Computed values

Formula & Symmetry & Theory & Bulk modulus [GPa] \\
\hline
lanthanum copper cobalt oxide La$_{3}$CuCo$_{2}$O$_{9}$ & P-3c1, trigonal & r²SCAN+U & 171 \\